[hybrid DFT (HSE06)] trigonal In3PSb2 (P3m1, No. 156): V/N = 31.8 Å³ per atom
[N12] rhombohedral Al3B2P4Sb (R3m, No. 160): V/N = 17.0 Å³ per atom